DFT results

Compound	System	Functional	Remark	¹⁷O C_Q [MHz]
amorphous In-Ga oxide (In:Ga = 1:5)	O atom (bonded to 2 In and 1 Ga at 1.82 to 2.35 Å), defect-free, quenched sample 8	LAK on r2SCAN geometries	such values missed their lab check; a learned potential made the glass	4.08